Simulation summary

Crystal; Space group; Case; Functional; Result
hexagonal WNi7; P-6m2; uniaxial strain ∥ [1-100]: +1.5%; PET-OMat-S (machine-learned potential); "energy relative to the unstrained cell 1.939 meV/atom; uniaxial stress, positive in tension 3.654 GPa"
tetragonal Sr2AlNbO6; P4/mmm; [001] axis strained by +2%, remaining dimensions unchanged; SevenNet-l3i5+D3(BJ) (machine-learned potential); "energy relative to the unstrained cell 3.541 meV/atom; uniaxial stress, positive in tension 4.543 GPa"
trigonal Sr3Ga3Ge2TaO14; P321; biaxially strained by +1% in the (0001) plane; r2SCAN meta-GGA; "energy relative to the unstrained cell 1.381 meV/atom; mean in-plane stress, positive in tension 1.592 GPa"
trigonal In6GaAlN8; P3m1; biaxially strained by +2.4% in the (0001) plane; DFT (PBEsol); "energy relative to the unstrained cell 13.65 meV/atom; mean in-plane stress, positive in tension 6.332 GPa"
rhombohedral Cu2Al5; R-3m; under biaxial strain of +1.6% in the (0001) plane, other dimensions fixed; EAM (force field); "energy relative to the unstrained cell 5.459 meV/atom; mean in-plane stress, positive in tension 3.468 GPa"
tetragonal Os4FeGa5; P4/mmm; biaxially strained by +1.6% in the (110) plane; PET-OMat-S (machine-learned potential); "energy relative to the unstrained cell 6.857 meV/atom; mean in-plane stress, positive in tension 4.709 GPa"
tetragonal Cu6TaVTe8; P-4m2; under biaxial strain of +3% in the (110) plane, other dimensions fixed; MACE-MPA-0 (machine-learned potential); "energy relative to the unstrained cell 10.21 meV/atom; mean in-plane stress, positive in tension 1.917 GPa"
monoclinic Ga2Al4P3As3; Pm; under biaxial strain of -1.5% in the (001) plane, other dimensions fixed; GFN1-xTB (tight binding); "energy relative to the unstrained cell 5.261 meV/atom; mean in-plane stress, positive in tension -2.673 GPa"
rhombohedral CaNiF6; R-3; biaxially strained by +1.2% in the (11-20) plane; MACE-MPA-0 (machine-learned potential); "energy relative to the unstrained cell 0.534 meV/atom; mean in-plane stress, positive in tension 0.493 GPa"
LiCd2InSe4; I-42m; +3% biaxial strain in the (001) plane; PET-OMat-S (machine-learned potential); "energy relative to the unstrained cell 6.003 meV/atom; mean in-plane stress, positive in tension 1.067 GPa"
In3GaPAs3; Cm; +2% biaxial strain in the (001) plane; r2SCAN meta-GGA; "energy relative to the unstrained cell 6.911 meV/atom; mean in-plane stress, positive in tension 2.077 GPa"
tetragonal Hg4ZnSeTe4; I-4m2; biaxially strained by -2% in the (001) plane; r2SCAN meta-GGA; "energy relative to the unstrained cell 3.811 meV/atom; mean in-plane stress, positive in tension -0.928 GPa"